Q: What does HSE06 on r2SCAN geometries give for a Ga atom (neighbours O at 1.84, 1.86, 1.91 and 1.94 Å; nearest metal Ga at 2.81 Å; 4.01 Å from the defect) at an O vacancy holding two H (charge +1; as H2; the missing O was bonded to 1 Ga and 2 Zn; nearest metals Ga at 1.8 Å, Zn at 2.6 Å, Zn at 2.8 Å, In at 3.1 Å and Ga at 3.7 Å) in amorphous InGaZnO4 of low density (4.75 g/cm³) (remark: not checked against measurements; a learned potential made the glass; the structure isn't a minimum in HSE06; this method's Ga and In couplings were 30 to 70% too small in two measured radicals; the isotropic part lacks core polarization; this form is never the stable one in HSE06)?
A: The A_iso(⁶⁹Ga) is 33.4 MHz, the smallest-magnitude ⁶⁹Ga A-tensor principal value is 32.1 MHz, the ⁶⁹Ga hyperfine principal value (intermediate in magnitude) is 33.2 MHz and the largest-magnitude ⁶⁹Ga A-tensor principal component is 35.1 MHz.

Task: estimate the HSE06 on r2SCAN geometries result for a Ga atom (neighbours O at 1.78, 1.88 and 1.93 Å; nearest metal Ga at 2.97 Å; 1.7 Å from the defect) with the most spin in its sphere at an O vacancy (charge +1; the missing O was bonded to 4 Ga; nearest metals Ga at 1.7 Å, Ga at 2.1 Å, Ga at 2.2 Å, Ga at 2.3 Å and Ga at 3.3 Å) in Ga2O3 (amorphous) (remark: not checked against measurements; a learned potential made the glass; this method's Ga and In couplings were 30 to 70% too small in two measured radicals; the isotropic part lacks core polarization; this form is never the stable one in HSE06).
Answer: A_iso(⁶⁹Ga) 2678 MHz, smallest-magnitude ⁶⁹Ga A-tensor principal value 2597 MHz, ⁶⁹Ga hyperfine principal value (intermediate in magnitude) 2598 MHz and largest-magnitude ⁶⁹Ga A-tensor principal component 2837 MHz

Task: estimate the LAK on r2SCAN geometries result for a Ga atom (neighbours O at 1.79, 1.85, 1.85 and 2.13 Å; nearest metal Ga at 2.82 Å; 2.05 Å from the defect) at an O vacancy (charge +1; the missing O was bonded to 2 Ga and 2 Zn; nearest metals Ga at 2.0 Å, Ga at 2.1 Å, Zn at 2.5 Å, Zn at 2.7 Å and Ga at 3.1 Å) in amorphous Ga-Zn-O with Ga:Zn = 5:1 (remark: not checked against measurements; a learned potential made the glass; the isotropic part lacks core polarization; this form is never the stable one in HSE06).
Answer: A_iso(⁶⁹Ga) 99.0 MHz, smallest-magnitude ⁶⁹Ga A-tensor principal value 97.0 MHz, ⁶⁹Ga hyperfine principal value (intermediate in magnitude) 97.0 MHz and largest-magnitude ⁶⁹Ga A-tensor principal component 104 MHz

Q: What does r²SCAN give for a Ga atom (neighbours O at 1.83, 1.88 and 1.90 Å; H at 1.54 Å; nearest metal Ga at 2.94 Å; 1.54 Å from the defect) at an O vacancy holding one H (charge 0; as H on metal; the missing O was bonded to 2 Ga and 1 Zn; nearest metals Ga at 1.8 Å, Ga at 2.1 Å, Zn at 2.4 Å, Ga at 3.6 Å and Ga at 3.6 Å) in amorphous Ga-Zn oxide (Ga:Zn = 2:1) (remark: not checked against measurements; a learned potential made the glass; it may ionize in a larger cell; this method's Ga and In couplings were 30 to 70% too small in two measured radicals; the isotropic part lacks core polarization; this form is never the stable one in HSE06)?
A: The A_iso(⁶⁹Ga) is 161 MHz, the smallest-magnitude ⁶⁹Ga A-tensor principal value is 152 MHz, the ⁶⁹Ga hyperfine principal value (intermediate in magnitude) is 153 MHz and the largest-magnitude ⁶⁹Ga A-tensor principal component is 178 MHz.